DFT results

Crystal; Space group; Case; Functional; Remark; Result; lab value
ordered Mg₀.₅Hg₀.₅Se; #122; temperature: 300, grain: 20; Boltzmann equation in PBEsol; -; "average phonon thermal conductivity at 300 K from Boltzmann transport with the PBEsol functional 0.81 W/m-K; lattice thermal conductivity along the least conductive direction at 300 K (BTE, PBEsol) 0.78 W/m-K; ratio of highest to lowest directional lattice thermal conductivity at 300 K from the Boltzmann transport equation with PBEsol 1.13; mean relative phonon linewidth at 300 K (BTE, PBEsol) 4.69 %; fraction of lattice thermal conductivity due to wave-like tunneling at 300 K from the Boltzmann transport equation with PBEsol 12.86 %; mean phonon thermal conductivity κph at 300 K and 20 nm grain size from the Boltzmann transport equation with PBEsol force constants 0.44 W/m-K"; -
ordered ZnTe₀.₇₅Se₀.₂₅; #215; temperature: 300; Boltzmann equation in PBEsol; -; "average phonon thermal conductivity at 300 K from Boltzmann transport with the PBEsol functional 12.92 W/m-K; lattice thermal conductivity along the least conductive direction at 300 K (BTE, PBEsol) 12.92 W/m-K; ratio of highest to lowest directional lattice thermal conductivity at 300 K from the Boltzmann transport equation with PBEsol 1.00; mean relative phonon linewidth at 300 K (BTE, PBEsol) 1.12 %; fraction of lattice thermal conductivity due to wave-like tunneling at 300 K from the Boltzmann transport equation with PBEsol 1.79 %"; -
chalcopyrite AgAlTe₂; -; temperature: 300; Boltzmann equation in PBEsol; -; "average phonon thermal conductivity at 300 K from Boltzmann transport with the PBEsol functional 2.16 W/m-K; lattice thermal conductivity along the least conductive direction at 300 K (BTE, PBEsol) 2.04 W/m-K; ratio of highest to lowest directional lattice thermal conductivity at 300 K from the Boltzmann transport equation with PBEsol 1.09; mean relative phonon linewidth at 300 K (BTE, PBEsol) 2.30 %; fraction of lattice thermal conductivity due to wave-like tunneling at 300 K from the Boltzmann transport equation with PBEsol 4.00 %"; -
kesterite Ag₂SnTe₄Zn; -; temperature: 300; Boltzmann equation in PBEsol; without scattering by electrons; "average phonon thermal conductivity at 300 K from Boltzmann transport with the PBEsol functional 2.23 W/m-K; lattice thermal conductivity along the least conductive direction at 300 K (BTE, PBEsol) 2.23 W/m-K; ratio of highest to lowest directional lattice thermal conductivity at 300 K from the Boltzmann transport equation with PBEsol 1.00"; -
Ag₂SSe₃SiZn; #8; temperature: 300; Boltzmann equation in PBEsol; -; "average phonon thermal conductivity at 300 K from Boltzmann transport with the PBEsol functional 0.70 W/m-K; lattice thermal conductivity along the least conductive direction at 300 K (BTE, PBEsol) 0.55 W/m-K; ratio of highest to lowest directional lattice thermal conductivity at 300 K from the Boltzmann transport equation with PBEsol 1.48; mean relative phonon linewidth at 300 K (BTE, PBEsol) 7.37 %; fraction of lattice thermal conductivity due to wave-like tunneling at 300 K from the Boltzmann transport equation with PBEsol 22.12 %"; -
GaO₃Si; #162; temperature: 300; Boltzmann equation in PBEsol; -; "average phonon thermal conductivity at 300 K from Boltzmann transport with the PBEsol functional 39.07 W/m-K; lattice thermal conductivity along the least conductive direction at 300 K (BTE, PBEsol) 26.90 W/m-K; ratio of highest to lowest directional lattice thermal conductivity at 300 K from the Boltzmann transport equation with PBEsol 1.68; mean relative phonon linewidth at 300 K (BTE, PBEsol) 0.80 %; fraction of lattice thermal conductivity due to wave-like tunneling at 300 K from the Boltzmann transport equation with PBEsol 1.00 %"; -
hexagonal La₂O₂S; -; temperature: 300; Boltzmann equation in PBEsol; -; "average phonon thermal conductivity at 300 K from Boltzmann transport with the PBEsol functional 11.03 W/m-K; lattice thermal conductivity along the least conductive direction at 300 K (BTE, PBEsol) 8.74 W/m-K; ratio of highest to lowest directional lattice thermal conductivity at 300 K from the Boltzmann transport equation with PBEsol 1.39; mean relative phonon linewidth at 300 K (BTE, PBEsol) 1.71 %; fraction of lattice thermal conductivity due to wave-like tunneling at 300 K from the Boltzmann transport equation with PBEsol 1.12 %"; thermal conductivity = 0.05 W/(cm K) (hexagonal, single crystal)
ordered AgGaTe₁.₅Se₀.₅; #5; temperature: 300; Boltzmann equation in PBEsol; -; "average phonon thermal conductivity at 300 K from Boltzmann transport with the PBEsol functional 1.68 W/m-K; lattice thermal conductivity along the least conductive direction at 300 K (BTE, PBEsol) 1.59 W/m-K; ratio of highest to lowest directional lattice thermal conductivity at 300 K from the Boltzmann transport equation with PBEsol 1.09; mean relative phonon linewidth at 300 K (BTE, PBEsol) 3.20 %; fraction of lattice thermal conductivity due to wave-like tunneling at 300 K from the Boltzmann transport equation with PBEsol 4.59 %"; -
NaCl-type GaN; -; temperature: 300, grain: 50; Boltzmann equation in PBEsol; -; "average phonon thermal conductivity at 300 K from Boltzmann transport with the PBEsol functional 8.86 W/m-K; lattice thermal conductivity along the least conductive direction at 300 K (BTE, PBEsol) 8.86 W/m-K; ratio of highest to lowest directional lattice thermal conductivity at 300 K from the Boltzmann transport equation with PBEsol 1.00; mean relative phonon linewidth at 300 K (BTE, PBEsol) 6.69 %; fraction of lattice thermal conductivity due to wave-like tunneling at 300 K from the Boltzmann transport equation with PBEsol 6.65 %; mean phonon thermal conductivity κph at 300 K and 50 nm grain size from the Boltzmann transport equation with PBEsol force constants 5.87 W/m-K"; GaN (P63mc): thermal conductivity = 2 W/(cm K) (approximate)
pyrite-type CdSe₂; -; temperature: 300; Boltzmann equation in PBEsol; -; "average phonon thermal conductivity at 300 K from Boltzmann transport with the PBEsol functional 1.34 W/m-K; lattice thermal conductivity along the least conductive direction at 300 K (BTE, PBEsol) 1.34 W/m-K; ratio of highest to lowest directional lattice thermal conductivity at 300 K from the Boltzmann transport equation with PBEsol 1.00; mean relative phonon linewidth at 300 K (BTE, PBEsol) 5.17 %; fraction of lattice thermal conductivity due to wave-like tunneling at 300 K from the Boltzmann transport equation with PBEsol 16.90 %"; -
O₄TiV₂; #227; temperature: 300; Boltzmann equation in PBEsol; without scattering by spins; "average phonon thermal conductivity at 300 K from Boltzmann transport with the PBEsol functional 2.24 W/m-K; lattice thermal conductivity along the least conductive direction at 300 K (BTE, PBEsol) 2.24 W/m-K; ratio of highest to lowest directional lattice thermal conductivity at 300 K from the Boltzmann transport equation with PBEsol 1.00"; -
GeIn₄S₄; #205; temperature: 300; Boltzmann equation in PBEsol; -; "average phonon thermal conductivity at 300 K from Boltzmann transport with the PBEsol functional 3.19 W/m-K; lattice thermal conductivity along the least conductive direction at 300 K (BTE, PBEsol) 3.19 W/m-K; ratio of highest to lowest directional lattice thermal conductivity at 300 K from the Boltzmann transport equation with PBEsol 1.00; mean relative phonon linewidth at 300 K (BTE, PBEsol) 1.17 %; fraction of lattice thermal conductivity due to wave-like tunneling at 300 K from the Boltzmann transport equation with PBEsol 5.64 %"; -
LaS₆Y₃; #11; temperature: 300; Boltzmann equation in PBEsol; -; "average phonon thermal conductivity at 300 K from Boltzmann transport with the PBEsol functional 3.66 W/m-K; lattice thermal conductivity along the least conductive direction at 300 K (BTE, PBEsol) 2.67 W/m-K; ratio of highest to lowest directional lattice thermal conductivity at 300 K from the Boltzmann transport equation with PBEsol 1.81; mean relative phonon linewidth at 300 K (BTE, PBEsol) 1.49 %; fraction of lattice thermal conductivity due to wave-like tunneling at 300 K from the Boltzmann transport equation with PBEsol 6.08 %"; -
CdHg₂Te₃; #9; temperature: 300; Boltzmann equation in PBEsol; without scattering by electrons; "average phonon thermal conductivity at 300 K from Boltzmann transport with the PBEsol functional 1.18 W/m-K; lattice thermal conductivity along the least conductive direction at 300 K (BTE, PBEsol) 1.14 W/m-K; ratio of highest to lowest directional lattice thermal conductivity at 300 K from the Boltzmann transport equation with PBEsol 1.09"; -
chalcopyrite As₂MgSn; -; temperature: 300; Boltzmann equation in PBEsol; -; "average phonon thermal conductivity at 300 K from Boltzmann transport with the PBEsol functional 8.85 W/m-K; lattice thermal conductivity along the least conductive direction at 300 K (BTE, PBEsol) 8.63 W/m-K; ratio of highest to lowest directional lattice thermal conductivity at 300 K from the Boltzmann transport equation with PBEsol 1.08; mean relative phonon linewidth at 300 K (BTE, PBEsol) 1.05 %; fraction of lattice thermal conductivity due to wave-like tunneling at 300 K from the Boltzmann transport equation with PBEsol 1.36 %"; -
Cu2MgSiTe4; I-42m; temperature: 300; Boltzmann equation in PBEsol; -; "average phonon thermal conductivity at 300 K from Boltzmann transport with the PBEsol functional 4.89 W/m-K; lattice thermal conductivity along the least conductive direction at 300 K (BTE, PBEsol) 4.11 W/m-K; ratio of highest to lowest directional lattice thermal conductivity at 300 K from the Boltzmann transport equation with PBEsol 1.28; mean relative phonon linewidth at 300 K (BTE, PBEsol) 1.44 %; fraction of lattice thermal conductivity due to wave-like tunneling at 300 K from the Boltzmann transport equation with PBEsol 1.41 %"; -
Cd2Sn2AsP3; C2; temperature: 300; Boltzmann equation in PBEsol; -; "average phonon thermal conductivity at 300 K from Boltzmann transport with the PBEsol functional 11.95 W/m-K; lattice thermal conductivity along the least conductive direction at 300 K (BTE, PBEsol) 11.19 W/m-K; ratio of highest to lowest directional lattice thermal conductivity at 300 K from the Boltzmann transport equation with PBEsol 1.13; mean relative phonon linewidth at 300 K (BTE, PBEsol) 0.88 %; fraction of lattice thermal conductivity due to wave-like tunneling at 300 K from the Boltzmann transport equation with PBEsol 0.41 %"; -
wurtzite CdSe; -; temperature: 300, grain: 20; Boltzmann equation in PBEsol; -; "average phonon thermal conductivity at 300 K from Boltzmann transport with the PBEsol functional 6.30 W/m-K; lattice thermal conductivity along the least conductive direction at 300 K (BTE, PBEsol) 5.97 W/m-K; ratio of highest to lowest directional lattice thermal conductivity at 300 K from the Boltzmann transport equation with PBEsol 1.17; mean relative phonon linewidth at 300 K (BTE, PBEsol) 2.84 %; fraction of lattice thermal conductivity due to wave-like tunneling at 300 K from the Boltzmann transport equation with PBEsol 0.97 %; mean phonon thermal conductivity κph at 300 K and 20 nm grain size from the Boltzmann transport equation with PBEsol force constants 1.63 W/m-K"; thermal conductivity = 0.09 W/(cm K) (wurtzite, 300 K)
half-Heusler PtSnZr; -; temperature: 300; Boltzmann equation in PBEsol; -; "average phonon thermal conductivity at 300 K from Boltzmann transport with the PBEsol functional 16.88 W/m-K; lattice thermal conductivity along the least conductive direction at 300 K (BTE, PBEsol) 16.88 W/m-K; ratio of highest to lowest directional lattice thermal conductivity at 300 K from the Boltzmann transport equation with PBEsol 1.00; mean relative phonon linewidth at 300 K (BTE, PBEsol) 0.36 %; fraction of lattice thermal conductivity due to wave-like tunneling at 300 K from the Boltzmann transport equation with PBEsol 0.38 %"; -
ordered Mg₀.₅Hg₀.₅Te; #122; temperature: 300; Boltzmann equation in PBEsol; -; "average phonon thermal conductivity at 300 K from Boltzmann transport with the PBEsol functional 0.95 W/m-K; lattice thermal conductivity along the least conductive direction at 300 K (BTE, PBEsol) 0.94 W/m-K; ratio of highest to lowest directional lattice thermal conductivity at 300 K from the Boltzmann transport equation with PBEsol 1.01; mean relative phonon linewidth at 300 K (BTE, PBEsol) 3.98 %; fraction of lattice thermal conductivity due to wave-like tunneling at 300 K from the Boltzmann transport equation with PBEsol 8.32 %"; -
SeTe₂Zn₃; #9; temperature: 300; Boltzmann equation in PBEsol; -; "average phonon thermal conductivity at 300 K from Boltzmann transport with the PBEsol functional 9.87 W/m-K; lattice thermal conductivity along the least conductive direction at 300 K (BTE, PBEsol) 9.22 W/m-K; ratio of highest to lowest directional lattice thermal conductivity at 300 K from the Boltzmann transport equation with PBEsol 1.11; mean relative phonon linewidth at 300 K (BTE, PBEsol) 1.03 %; fraction of lattice thermal conductivity due to wave-like tunneling at 300 K from the Boltzmann transport equation with PBEsol 1.73 %"; -
La3NTe3; Pnma; temperature: 300; Boltzmann equation in PBEsol; -; "average phonon thermal conductivity at 300 K from Boltzmann transport with the PBEsol functional 1.09 W/m-K; lattice thermal conductivity along the least conductive direction at 300 K (BTE, PBEsol) 0.69 W/m-K; ratio of highest to lowest directional lattice thermal conductivity at 300 K from the Boltzmann transport equation with PBEsol 2.56; mean relative phonon linewidth at 300 K (BTE, PBEsol) 2.54 %; fraction of lattice thermal conductivity due to wave-like tunneling at 300 K from the Boltzmann transport equation with PBEsol 13.19 %"; -
wurtsalt ZnZrN2; P3m1; temperature: 300; Boltzmann equation in PBEsol; -; "average phonon thermal conductivity at 300 K from Boltzmann transport with the PBEsol functional 8.08 W/m-K; lattice thermal conductivity along the least conductive direction at 300 K (BTE, PBEsol) 6.72 W/m-K; ratio of highest to lowest directional lattice thermal conductivity at 300 K from the Boltzmann transport equation with PBEsol 1.30; mean relative phonon linewidth at 300 K (BTE, PBEsol) 3.49 %; fraction of lattice thermal conductivity due to wave-like tunneling at 300 K from the Boltzmann transport equation with PBEsol 2.84 %"; -
Ca₂OSb₂Sr₂; #139; temperature: 300; Boltzmann equation in PBEsol; -; "average phonon thermal conductivity at 300 K from Boltzmann transport with the PBEsol functional 3.51 W/m-K; lattice thermal conductivity along the least conductive direction at 300 K (BTE, PBEsol) 1.55 W/m-K; ratio of highest to lowest directional lattice thermal conductivity at 300 K from the Boltzmann transport equation with PBEsol 2.90; mean relative phonon linewidth at 300 K (BTE, PBEsol) 3.39 %; fraction of lattice thermal conductivity due to wave-like tunneling at 300 K from the Boltzmann transport equation with PBEsol 4.31 %"; -